crystal  symmetry  functional  result
V4MoIr5  #123  DFT (r2SCAN)  minimum V–Ir interatomic distance 2.65 Å; shortest Mo–Mo distance 2.76 Å
Ba2RhAs  #38  r²SCAN+rVV10  Im ε_inter at ħω = 0.5 eV 8.4; Im ε_inter at ħω = 0.75 eV 5.7; Im ε_inter at ħω = 1 eV 4.8; Im ε_inter at ħω = 1.25 eV 8.7; Im ε_inter at ħω = 1.5 eV 17; Im ε_inter at ħω = 2 eV 15
Tl2MnNp2Se6  #12  r²SCAN+rVV10  ⟨q_Bader⟩(Tl) 0.59 e; ⟨q_Bader⟩(Mn) 1.19 e; ⟨q_Bader⟩(Np) 1.89 e; ⟨q_Bader⟩(Se) -1.02 e
Y8SiTe4Se3  R-3m  r²SCAN+rVV10  DOS at E_F with SOC 0.40 per eV per atom